DFT results

vdW-DF3-opt2 predicts that the GaAlBAs3 (100) surface (space group Imm2, no. 44) (film thickness 5.6 Å) (remark: doubtful: it includes the strain energy of another functional's geometry) has a surface energy σ of 0.90 J m-2.